Simulation summary

rev-vdW-DF2 run on Mg4In5Ga (space group P-1), neutral In vacancy (next to 1 Ga, 4 In and 7 Mg), 30-atom cell, from the pure elements (remark: doubtful: it includes the strain energy of another functional's geometry) finished: formation energy = 0.4 eV
r²SCAN+D3(BJ)-ATM run on tetragonal Y3Pt12Ga (space group P4/mmm), neutral Pt interstitial, vs. pure elements, 32 atoms/cell finished: formation energy = 3.6 eV
SevenNet-l3i5 (machine-learned potential) run on HfPTe (space group C2/m), neutral Te vacancy, 30-atom cell, from the pure elements (remark: doubtful: it relaxed to a cell whose proportions differ from the given one's by over 8%) finished: formation energy = 1.6 eV
DFT-HSE06 run on tetragonal Au2Cu2SnSb (space group I4mm), neutral Sn-on-Sb antisite, vs. pure elements, 30 atoms/cell (remark: doubtful: it includes the strain energy of another functional's geometry) finished: formation energy = -0.1 eV
r²SCAN+SOC run on orthorhombic NaAuGe (space group Imm2), neutral Au-site vacancy, vs. pure elements, 24 atoms/cell (remark: doubtful: it includes the strain energy of another functional's geometry) finished: formation energy = 1.3 eV
PBEsol+D3 run on monoclinic SbTeBr (space group C2/m), neutral Te-site vacancy, vs. pure elements, 36 atoms/cell (remark: doubtful: it includes the strain energy of another functional's geometry) finished: formation energy = 1.5 eV
DFT (LDA) run on rhombohedral Mo2Se3Te (space group R3m), neutral Se-site vacancy (site 3 of 3), vs. pure elements, 24 atoms/cell (remark: doubtful: it includes the strain energy of another functional's geometry) finished: formation energy = 3.6 eV
r²SCAN+D3(BJ) run on triclinic Bi2Sb4Se4Te5 (space group P1), neutral Se-on-Sb antisite (site 2 of 4), vs. pure elements, 30 atoms/cell finished: formation energy = 1.2 eV
DFT-r2SCAN run on orthorhombic Sc2NiAl (space group Pmm2), neutral Sc-site vacancy (14-fold site), vs. pure elements, 32 atoms/cell finished: formation energy = 2.4 eV
DFT-r2SCAN run on Zr2Pd4ZnAl (space group P-3m1), neutral Al vacancy, 72-atom cell, from the pure elements finished: formation energy = 2.5 eV
DFT-r2SCAN run on trigonal Al2BP2As (space group P3m1), neutral As-site vacancy, vs. pure elements, 54 atoms/cell finished: formation energy = 4.0 eV
PET-OMat-S+D3(BJ) (machine-learned potential) run on hexagonal SrIn2N2 (space group P63/mmc), neutral Sr-site vacancy, vs. pure elements, 40 atoms/cell finished: formation energy = 3.9 eV
PET-OMAD-S (machine-learned potential) run on TaWS2Se2 (space group P3m1), neutral Se-on-W antisite, 24-atom cell, from the pure elements (remark: doubtful: it includes the strain energy of another functional's geometry) finished: formation energy = 4.6 eV
DFT-r2SCAN run on Ni4CuIn (space group F-43m), neutral N interstitial, 24-atom cell, from the pure elements (remark: not the ground state; doubtful) finished: formation energy = 1.1 eV
r²SCAN+D3(BJ)-ATM run on Ba3Sc2WO9 (space group P-3m1), neutral H interstitial, 30-atom cell, from the pure elements finished: formation energy = 1.4 eV
DFT-r2SCAN run on orthorhombic InAl4PAs4 (space group Imm2), neutral H interstitial, vs. pure elements, 50 atoms/cell (remark: doubtful) finished: formation energy = 2.0 eV
DFT-PBEsol run on monoclinic Ga3SiCN3 (space group Pm), neutral C-site vacancy, vs. pure elements, 32 atoms/cell finished: formation energy = 4.3 eV
rVV10 run on monoclinic MnTe2S6 (space group C2/m), neutral F interstitial, vs. pure elements, 27 atoms/cell (remark: doubtful: a reported test of magnetic order or of stability may not show what is said of it) finished: formation energy = -1.5 eV
r²SCAN+D3(BJ)-ATM run on Zr2VSe6, neutral vanadium-on-Zr antisite in a sheet, vs. pure elements, 36 atoms/cell (remark: doubtful: it includes the strain energy of another functional's geometry) finished: formation energy = 2.3 eV
DFT-PBEsol run on tetragonal Ba2LaPd4Sn3 (space group P-4m2), neutral Sn interstitial, vs. pure elements, 30 atoms/cell finished: formation energy = 1.0 eV
vdW-DF-cx run on monoclinic CuAsO4 (space group C2/c), neutral Cu-site vacancy, vs. pure elements, 36 atoms/cell (remark: doubtful: it includes the strain energy of another functional's geometry) finished: formation energy = 5.3 eV
MACE-MPA-0+D3(BJ) (machine-learned potential) run on monoclinic Hg2Zn5S4Se3 (space group Cm), neutral S-site vacancy (site 2 of 4), vs. pure elements, 42 atoms/cell finished: formation energy = 3.9 eV
DFT (LDA) run on rhombohedral Sr3Sb2S4Te2 (space group R-3m), neutral S-site vacancy (next to 3 Sb and 3 Sr), vs. pure elements, 33 atoms/cell (remark: doubtful: it includes the strain energy of another functional's geometry) finished: formation energy = 3.1 eV
DFT (LDA) run on tetragonal Ba2GaAl4Si3 (space group P-4m2), neutral Ba-on-Ga antisite, vs. pure elements, 40 atoms/cell (remark: doubtful: it includes the strain energy of another functional's geometry) finished: formation energy = 2.6 eV
DFT-PBEsol run on MgPt9Al2 (space group P4/mmm), neutral Al vacancy, 48-atom cell, from the pure elements (remark: doubtful) finished: formation energy = 3.7 eV
rVV10 run on monoclinic manganese disulfide (space group Pm), neutral S-site vacancy (site 4 of 4), in the manganese-rich limit, using a cell of 24 atoms finished: formation energy = 0.2 eV
PET-MAD-S 1.6 (machine-learned potential) run on orthorhombic SnSi11 (space group C222), neutral Sn-on-Si antisite (site 5 of 5), in the tin-rich limit, using a cell of 24 atoms finished: formation energy = 0.7 eV
DFT (LDA) run on orthorhombic GaAlNP (space group Pmn21), neutral Al interstitial, vs. pure elements, 32 atoms/cell (remark: doubtful: it includes the strain energy of another functional's geometry) finished: formation energy = 2.0 eV
DFT-PBEsol run on monoclinic TaMoCo4 (space group C2/m), neutral Mo-on-Co antisite (site 1 of 3), vs. pure elements, 36 atoms/cell (remark: doubtful: it relaxed to a cell whose proportions differ from the given one's by over 8%) finished: formation energy = 0.5 eV
DFT-r2SCAN run on tetragonal BaPdGa6 (space group P4/mmm), neutral Ga-site vacancy (next to 5 Ga), vs. pure elements, 32 atoms/cell finished: formation energy = 1.5 eV
AM05 run on monoclinic In5Al2As4Sb3 (space group Cm), neutral As-on-Sb antisite (next to 4 In), vs. pure elements, 28 atoms/cell (remark: doubtful: it includes the strain energy of another functional's geometry) finished: formation energy = -0.3 eV
DFT-r2SCAN run on La3ScO6 (space group Amm2), neutral Sc-on-La antisite (site 2 of 2), 30-atom cell, from the pure elements finished: formation energy = 0.7 eV